DFT results

atomic hydrogen occupying a subsurface interstice of the stepped Ru(10-15) facet, H in its lowest-energy position at depths up to 2.15 Å, 1.0 atoms nm⁻² / BEEF-vdW on rescaled rev-vdW-DF2 geometries (remark: the same calculation in rev-vdW-DF2 missed its lab check on pure metals) / absorption energy per H atom with respect to H2 gas (negative when exothermic) 0.50 eV / ΔE vs. H(ads) 0.98 eV
the gas-phase dissociative electron attachment e⁻ + WO2(OMe)2 → WO2(OMe) + OCH3⁻ / r2SCAN-D4//ωB97X-D3(BJ) (remark: not checked against measurements) / 0 K thermochemical threshold energy 3.15 eV
vapor-phase conversion of MoF5 and BH3 into MoHF4 and BH2F by exchange of ligands / r2SCAN-D4//ωB97X-D3(BJ) (remark: not checked against measurements) / heat of reaction ΔH at 298 K -47.8 kJ mol⁻¹
bare amorphous InGaZnO4, Cl atom (bonded to Hf, and to Ga of the surface) of intact adsorbed HfCl4, coverage 0.86 per nm² / r2SCAN ΔSCF on r2SCAN+rVV10 geometries (remark: its lab check passed, but had no case like this; one small patch, and a learned potential made the glass) / Cl 2p3/2 binding energy (referenced to the vacuum level of the adsorbate-free surface, calibrated to one measured line) 204.74 eV
Hf-substituted perovskite SrTiO3 (4 Hf on Ti sites per 8 formula units), one quasi-random cell, stress-free, space group Cc, pseudocubic axes a ≤ b ≤ c, single domain at 0 K and fixed strain / LDA (remark: the same calculation in r2SCAN+rVV10 missed its lab check; seems to include a switch that may be irreversible; the cell is polar, so this may be a frozen ferroelectric's response; its symmetry isn't settled; omits the quantum motion that keeps real SrTiO3 non-polar) / large-signal permittivity along a over ±1 MV/cm 115 / induced polarization P_ind (1 MV/cm, E ∥ a, stiffer sense) 5.66 μC cm⁻² / energy storage density (ESD) at 1 MV/cm in the stiffer of the ±a directions 2.60 J/cm³ / P(1 MV/cm) − P(0) along a in the softer sense 14.51 μC cm⁻² / stored energy density at 1 MV/cm along a (softer field polarity) 3.45 J/cm³
V-substituted 2H-WS2 (P63/mmc, 12.5% of the W sublattice, 2.3×10²¹ dopants/cm³), neutral dopants periodically arranged in the layered bulk, cell fixed to the undoped r2SCAN+rVV10 one, spin-orbit interaction omitted / r2SCAN on r2SCAN+rVV10 geometries (remark: not checked against measurements) / E_V(doped) − E_V(undoped) with the host cores aligned 0.233 eV / spectral weight retained by the valence band edge 91 % / percentage contribution of vanadium to the valence band maximum (VBM) 25 % / energy of the minority-spin valence band edge relative to the majority-spin edge 0.051 eV / doping-induced conduction band edge shift (aligned at the host cores) 0.100 eV / spectral weight retained by the conduction band edge 97 %
β-Si3N4(0001) bearing 6.0 NH2 and 6.0 NH per nm², following the adsorption of 2.7 HCl per nm², surface area of 1.50 nm² per cell / r2SCAN+rVV10 / avg. Bader partial charge prior to modification, surface Si binding 1 added Cl 3.22 e / mean net atomic charge (Bader) after modification, surface Si with 1 added Cl neighbours 3.17 e / average initial length of the Si–N back bonds left unbroken by the modification, for surface Si atoms that bond to 1 added Cl 1.724 Å / mean interatomic distance along intact Si–N back bonds in the modified surface, for surface Si binding 1 added Cl 1.717 Å
single Ru adatom on Cu(111) with 0.25 ML Si substituted into the top layer / PBEsol (remark: the same calculation in r2SCAN+rVV10 missed its lab check on metal adatoms; functionals disagree on its spin; the added element's arrangement is assumed) / adatom adsorption energy E_ads (gas-phase atom as zero, negative if bound) -5.037 eV
CF3 + CF3 dissociation channel of the isolated C2F6 molecule, parent molecule: hexafluoroethane / PBE0-D3(BJ)//ωB97X-D3(BJ) (remark: not checked against measurements) / 0 K bond dissociation energy 3.90 eV
additional N adatom on Rh(111) already carrying 6.0 N atoms/nm², in-plane cell area 1.01 nm² / rev-vdW-DF2 (remark: the layer rearranges into a lower form than its reference) / net QTAIM charge on the adsorbate -0.63 e / adsorption-induced work function change 0.07 eV / wavenumber of the stiffest harmonic adsorbate mode 562 1/cm
nickel monosilicide (NiSi) (Pnma, #62), zinc substitutional on silicon (ZnSi) / r2SCAN + defect scattering theory (remark: not checked against measurements) / direction-averaged residual resistivity per atomic percent in the dilute limit 3.52 μΩ cm per at.% / a-axis residual resistivity per atomic percent in the dilute limit 2.67 μΩ cm per at.% / b-axis residual resistivity per atomic percent in the dilute limit 3.76 μΩ cm per at.% / specific residual resistivity along the c axis (dilute limit) 4.12 μΩ cm per at.%
GaN(0001), with OH on three in four of the top Ga atoms and H2O on the rest, after adsorbing 5.7 HCl per nm², 1.05 nm² cell / r2SCAN+rVV10 (remark: a rebuilt layer, which a real surface needn't reach; the polar slab has an unscreened field; the starting surface has a lower form) / mean Bader charge on the unmodified surface, lifted O bonded to 1 added H -1.26 e / ⟨q_Bader⟩ after modification, lifted surface O bonded to 1 added H -1.24 e
amorphous In-Ga oxide (In:Ga = 3:1), O atom (bonded to 3 In; to 4 In without the defect; 3.24 Å from the defect) at an O vacancy holding one H (charge -1; as H on metal; the missing O was bonded to 3 In and 1 Ga; nearest metals Ga at 1.3 Å, In at 1.7 Å, In at 2.6 Å, In at 2.6 Å and In at 3.7 Å) / HSE06 on r2SCAN geometries (remark: such values missed their lab check; a learned potential made the glass; metals trap two of the electrons, and in HSE06 such forms are almost never as stable as charge +1) / ¹⁷O QCC (C_Q) 5.72 MHz
amorphous indium zinc oxide with an atomic In:Zn ratio of 1:3, Zn atom (neighbours O at 1.97, 1.98 and 2.01 Å; H at 1.67 Å; nearest metal Zn at 2.69 Å; 1.67 Å from the defect) at interstitial H (charge -1; as H on metal; nearest metals Zn at 1.7 Å, Zn at 1.7 Å, Zn at 2.6 Å, Zn at 2.6 Å and Zn at 2.7 Å) / r2SCAN (remark: such values missed their lab check; a learned potential made the glass; usually not the lowest form at this charge) / QCC C_Q for Zn-67 11.3 MHz / EFG asymmetry parameter η 0.36
Ge(001)-(2×1) with no spectator adsorbates around the reaction site, reaction Br* + H* → HBr(g) (recombinative desorption) at the two atoms of one dimer (Ge-Br and Ge-H), A = 2.56 nm² per surface cell / r2SCAN+rVV10 (remark: not checked against measurements) / overall reaction energy, products separated 2.11 eV
gas-phase ion-pair formation e⁻ + In(acac) → In⁺ + acac⁻ + e⁻, acac: acetylacetonato / CCSD(T)//ωB97X-D3(BJ) (remark: not checked against measurements) / 0 K thermochemical threshold energy 6.89 eV